Computed values

Mg3ZnO4 [P4/mmm], -1.5% uniaxial strain along [100] by rigid-ion Morse (force field) => energy relative to the unstrained cell 1.791 meV/atom, uniaxial stress, positive in tension -4.117 GPa
L12 PtNi3 [Pm-3m], +1% biaxial strain in the (110) plane by MEAM (force field) => energy relative to the unstrained cell 2.684 meV/atom, mean in-plane stress, positive in tension 3.561 GPa
PbB2SnO6 [R-3], +2% uniaxial strain along [0001] by PET-OMAD-S (machine-learned potential) => energy relative to the unstrained cell 1.072 meV/atom, uniaxial stress, positive in tension 1.520 GPa
orthorhombic YScIn2N4 [Pmm2], -1% strain applied along the [001] axis by PET-OMat-S+D3(BJ) (machine-learned potential) => energy relative to the unstrained cell 1.169 meV/atom, uniaxial stress, positive in tension -2.865 GPa
zinc-blende ZnS [F-43m], -0.8% biaxial strain in the (110) plane by vdW-DF3-opt1 => energy relative to the unstrained cell 1.147 meV/atom, mean in-plane stress, positive in tension -1.170 GPa
rhombohedral VPbO2 [R-3m], +2% strain applied along the [11-20] axis by SevenNet-l3i5 (machine-learned potential) => energy relative to the unstrained cell 0.648 meV/atom, uniaxial stress, positive in tension 1.026 GPa
monoclinic MgZnPbSnS4 [P2/m], +2.4% strain applied along the [010] axis by r2SCAN+rVV10 => energy relative to the unstrained cell 2.462 meV/atom, uniaxial stress, positive in tension 1.547 GPa
tetragonal LaLuCu2O2Se2 [P4mm], ε = -2.4% along [100], all other strain components zero by r2SCAN+D4 => energy relative to the unstrained cell 5.764 meV/atom, uniaxial stress, positive in tension -4.678 GPa
PbO [Imm2], +1.6% biaxial strain in the (001) plane, other dimensions held by r2SCAN => energy relative to the unstrained cell 2.629 meV/atom, mean in-plane stress, positive in tension 1.515 GPa
orthorhombic Sr3PbO4 [Amm2], +4.5% (100) biaxial strain, out-of-plane dimension fixed by PET-OMat-S (machine-learned potential) => energy relative to the unstrained cell 33.05 meV/atom, mean in-plane stress, positive in tension 5.528 GPa
triclinic CsYIn2I4Br2 [P1], ε = +2% along [001], all other strain components zero by LDA => energy relative to the unstrained cell 0.684 meV/atom, uniaxial stress, positive in tension 0.248 GPa
monoclinic Ga2S3 [Cc], -1% strain applied along the [010] axis by PET-OMat-S (machine-learned potential) => energy relative to the unstrained cell 0.321 meV/atom, uniaxial stress, positive in tension -0.483 GPa
tetradymite Bi2Te2S, -1% strain applied along the [11-20] axis by rVV10 => energy relative to the unstrained cell 0.564 meV/atom, uniaxial stress, positive in tension -0.549 GPa
trigonal Al2BAs3 [P3m1], -1% strain applied along the [0001] axis by LDA => energy relative to the unstrained cell 1.135 meV/atom, uniaxial stress, positive in tension -1.814 GPa
trigonal Cd3Zn3S2Te4 [P3m1], sheared by +3.38% between the [1-100] and [0001] axes by Stillinger-Weber (force field) => energy relative to the unstrained cell 2.334 meV/atom, shear stress 0.798 GPa
LiNbO3-type MgTiO3, -0.5% strain applied along the [0001] axis by r2SCAN => energy relative to the unstrained cell 0.240 meV/atom, uniaxial stress, positive in tension -1.224 GPa
rhombohedral KNbO3, sheared by +3% between the [11-20] and [1-100] axes by SevenNet-l3i5 (machine-learned potential) => energy relative to the unstrained cell 2.134 meV/atom, shear stress 1.671 GPa
rhombohedral In5NP4 [R3m], ε = +3% along [0001], all other strain components zero by SevenNet-0 (machine-learned potential) => energy relative to the unstrained cell 6.650 meV/atom, uniaxial stress, positive in tension 2.852 GPa
tetragonal Cs2LiAuF6 [I4/mmm], sheared by +4.5% between the [110] and [001] axes by PBEsol => energy relative to the unstrained cell 1.646 meV/atom, shear stress 0.678 GPa
Li6S2Se [I4/mmm], +1.5% biaxial strain in the (001) plane by r2SCAN => energy relative to the unstrained cell 2.039 meV/atom, mean in-plane stress, positive in tension 1.319 GPa
hexagonal CaBi [P63/mmc], +1.6% (0001) biaxial strain by PET-OMat-S (machine-learned potential) => energy relative to the unstrained cell 4.647 meV/atom, mean in-plane stress, positive in tension 1.271 GPa
tetragonal Zn2GaPN4 [I-4], +3% (001) biaxial strain by r2SCAN => energy relative to the unstrained cell 14.25 meV/atom, mean in-plane stress, positive in tension 6.945 GPa
monoclinic TeSe2 [C2/m], -1.5% (100) biaxial strain by r2SCAN+D3(BJ) => energy relative to the unstrained cell 4.271 meV/atom, mean in-plane stress, positive in tension -1.251 GPa
tetragonal Y2O2Te [I4/mmm], +1.6% (110) biaxial strain by r2SCAN => energy relative to the unstrained cell 4.993 meV/atom, mean in-plane stress, positive in tension 2.675 GPa